When the Zr-Zr pair (Zr_Al–Zr_Al) in w-aluminium nitride (spin-1/2 center with charge +1, near-Cs symmetry) is calculated with hybrid DFT (HSE06), the net spin on all the Al atoms is 0.12 electrons, the net spin on all the N atoms is 0.28 electrons and the net spin on all the Zr atoms is 0.60 electrons.